First-principles data

LDA predicts that a neutral Cu interstitial in rock-salt ScAs [Fm-3m] (32-atom cell, Sc-rich) (remark: doubtful: it includes the strain energy of another functional's geometry) has a formation energy of 0.26 eV.

LDA predicts that a neutral vacant Al site in BAlSb₂ [R3m] (28-atom cell, from the pure elements) (remark: doubtful: it includes the strain energy of another functional's geometry) has a formation energy of 1.18 eV.

PBE predicts that a neutral Ta-on-Al antisite (next to 8 Al, 1 Nb and 3 Ta) in TaNbAl6 [C2/m] (24-atom cell, from the pure elements) has a formation energy of 1.64 eV.

PBEsol gives a neutral O vacancy (site 4 of 4) in HfTiO4 [P21] (24-atom cell, from the pure elements) a formation energy of 5.22 eV.

MACE-MPA-0 (machine-learned potential) predicts that a neutral vacant Al site in β′-TiNi₂Al (32-atom cell, from the pure elements) has a formation energy of 3.09 eV.

PET-OMat-S (machine-learned potential) predicts that a neutral vacant Ni site (next to 1 Co, 4 Fe and 7 Pt) in Fe₃CoPt₅Ni₃ [P2/m] (24-atom cell, from the pure elements) has a formation energy of 1.55 eV.

r2SCAN predicts that a neutral vacant In site in AuCu3-type YIn₃ [Pm3̄m] (32-atom cell, In-rich) (remark: doubtful) has a formation energy of 0.98 eV.

SCAN predicts that a neutral Te vacancy in GeTe [Cm] (under -1.6% of biaxial strain in the (10-10) plane, 32-atom cell, Ge-rich) (remark: doubtful: it includes the strain energy of another functional's geometry) has a formation energy of 1.98 eV.

rev-vdW-DF2 predicts that a neutral vacant Nb site in TiNbB₂ [Amm2] (28-atom cell, from the pure elements) (remark: doubtful: it includes the strain energy of another functional's geometry) has a formation energy of 5.01 eV.

PBE predicts that a neutral vacant Ta site (site 1 of 4) in Ta₄C₃ [R3m] (28-atom cell, C-rich) has a formation energy of 3.47 eV.

PET-OMat-S (machine-learned potential) gives a neutral Al-on-In antisite defect in InAlPAs [P3m1] (36-atom cell, from the pure elements) a formation energy of -0.78 eV.

PW91 gives a neutral vacant B site in InBPSb [R3m] (28-atom cell, from the pure elements) (remark: doubtful: it includes the strain energy of another functional's geometry) a formation energy of 0.62 eV.